- CoAs₂O₆ (112̄0) [P3̄1m, trigonal], 9.6 Å thick layer: HSE (remark: not the ground state) valence band maximum below the vacuum level 8.4 eV
- Bi2S2Te [R3m], sheet, 2 layers: DFT-LDA (remark: doubtful) valence band maximum below the vacuum level 6.5 eV
- VTlK₂Se₄ (100) [I4̄2m, tetragonal], 7.8 Å thick layer: revTPSS valence band maximum below the vacuum level 5.6 eV
- WMoSSe3, neutral Se vacancy (site 2 of 3) in a sheet, 36-atom cell: HISS (remark: doubtful) valence band maximum below the vacuum level 6.1 eV